ωB97M-V/SMD//B3LYP-D4 with no outer waters run on aqueous conversion of [FeBr(H2O)5]⁺ (octahedral, quintet) to [FeBr(H2O)4]⁺ (trigonal bipyramidal, quintet), water in the balanced reaction taken as liquid (remark: not checked against measurements) finished: standard Gibbs energy change at 25 °C = 10.5 kJ/mol
RPBE run on diffusion of the pair of substitutional B and a vacancy on Si sites along the Σ3 (111)[1-10] symmetric tilt grain boundary in fluorite NiSi2 (remark: not checked against measurements) finished: segregation energy from the same defect in bulk NiSi2 (negative if bound) = 0.45 eV
r2SCAN meta-GGA run on Ru2Al3 [No. 139], dissolved Mo, rich limits from the elemental reference phases or the onset of spontaneous vacancy formation, neglecting secondary compound phases (remark: this method missed its lab check) finished: equilibrium activation energy of diffusion by Al vacancies, from its most stable site (Ru-rich) = 2.95 eV, equilibrium activation energy of diffusion by Al vacancies, from its most stable site (Al-rich) = 5.27 eV
r2SCAN meta-GGA run on Ni2Al3 [No. 164], vacancy-mediated Nb diffusion, on the Ni sublattice, in a pair with one Ni vacancy finished: Bader charge of Nb (in the lowest state) = -0.33 e, magnetic moment of Nb (in the lowest state) = 0 μB, relaxation volume (in the lowest state) = 8.2 Å³, shortest Nb-Al distance (in the lowest state) = 2.59 Å, shortest Nb-Ni distance (in the lowest state) = 2.81 Å
rev-vdW-DF2 run on elementary step CH3OH* → CH3* + OH* over Ru(0001) in the presence of 2.9 preadsorbed CH2CHCH2 species per nm², in-plane cell area 1.02 nm² (remark: the program warned about an electronic state; a lower path, on which other bonds change too, may exist) finished: C-O distance in the transition state (breaking bond) = 2.10 Å, magnitude of the transition state's imaginary frequency (rigid slab) = 445 cm-1, net Bader charge on the adsorbate in the transition state = -0.39 e, zero-point correction to the forward barrier = -0.14 eV
HSE06 hybrid DFT run on Pca21-phase Hf0.5Zr0.5O2 with strontium on 3.12% of its cation sites, 1.56% of its O sites vacant to compensate and a further 1.56% vacant without compensation, zero stress, single Zr16Hf15SrO62 SQS, single domain, axis 1 ∥ long axis, axis 3 ∥ P (fluorite reference) (remark: not checked against measurements) finished: piezoelectric constant d33 = -1.0 pm/V, piezoelectric constant d31 = -1.6 pm/V, piezoelectric constant d32 = -1.8 pm/V, piezoelectric constant d15 = 2.3 pm/V, piezoelectric constant d24 = 8.6 pm/V, piezoelectric constant d33,f of a clamped film (along c) = -2.01 pm/V
RPBE run on W on Cu(111)-supported pseudomorphic bilayer Ru (one adatom) (remark: the same calculation in r2SCAN+rVV10 missed its lab check on metal adatoms; the adatom is partly embedded, or the surface buckles under it; probably depends on the cell's size; the added element's arrangement is assumed) finished: adsorption energy from the free atom (negative if bound) = -6.252 eV
r2SCAN meta-GGA run on H segregant at the O-terminated Rh(111)/SiO2(0001) coincidence interface (SiO2 as α-quartz), one impurity atom per 0.81 nm², near-coincidence match of 13:4 surface cells, in-plane rotation 13.9°, misfit accommodated by straining SiO2 -1.5% and -1.5% (remark: this method missed its lab check; an idealized interface, with no sites tried inside the SiO2; the host has moments that may be an artifact; the fracture surfaces are metastable; the bare oxygen-rich face may have a lower form) finished: Rice-Wang change in the work of separation per solute atom (negative if embrittling) (solute on the Rh fracture surface) = -0.81 eV, change in the work of separation per area (solute on the Rh fracture surface) = -0.16 J/m²